Formula	Space group	Case	Method	Remark	Ionization energy [eV]
In2F3	C2/m	(010) surface, 8.6 Å film	AM05	-	5.0
calcium nitride(10-11)	P-3m1	8.9 Å film	WC	-	2.5
rubidium hafnium chloride	-	(10-11) thin film, about 12 Å thick ({111} on the underlying cubic axes), with K for the outermost Rb	r2SCAN	doubtful: the cells may differ in a second way, such as a distortion that only some of them made, so their differences needn't come from the stated change	7.6
CdSn₄Se₅(100)	I4/mmm	8.4 Å film	HSE06	doubtful: this k-mesh is coarse for a metal	5.1
Zn₂TaN₃(100)	Cmc2₁	14.6 Å film	PBEsol	-	5.7
Cd₃Zn₂Se₂Te₃(100)	Imm2	8.7 Å film	SCAN+rVV10	-	5.5
NaCNS	Pnma	(010) surface, 10.0 Å film	HSE12s	-	6.6
LaTlSeTe(11-20)	R3m	8.9 Å film	HSE06	-	4.8
CaCuBi(10-10)	P6₃mc	8.0 Å film	r2SCAN	-	3.9
baryte-type cesium permanganate(001)	-	7.9 Å film	LDA	-	7.4
TlCu3S2	C2/m	(100) surface, 13.3 Å film	HSE06	-	4.5
CoPS	Pca21	(100) surface, 10.7 Å film	PBEsol	-	5.1
AlP₃	-	(10-11) thin film, about 10 Å thick, with In for the outermost Al	PBEsol	-	4.1
BaBi₂F₁₂	P-1	ultrathin sheet, 1 layer	HSE06+D3(BJ)	-	12.3
Ge₅S₂Se₂Te(010)	Cm	5.9 Å film	SG4	-	4.6
bismuth orthoborate(100)	P2₁/c	12.4 Å film	PBEsol	-	5.7
AsP₃	Cm	ultrathin sheet, 2 layers	LDA	doubtful	5.9
W4MoS7Se3	Cm	sheet, 2 layers	LDA	doubtful	5.6
Tl₂SeI₄(101)	I4/mmm	11.7 Å film	HISS	-	6.2
magnesium sulfate(110)	I4₁/amd	4.7 Å film	r2SCAN+rVV10	-	8.3
titanium orthosilicate(100)	P-42₁m	6.6 Å film	r2SCAN+D3(BJ)-ATM	-	8.1
BiGaO₃(001)	P2₁/c	3.8 Å film	vdW-DF-C09	-	5.8
Ga2Al3As3Sb2	Imm2	(100) surface, 6.2 Å film	r2SCAN	-	5.0
Ge₅Si(100)	P2₁/m	13.8 Å film, hydrogen-capped	HSE06	-	4.8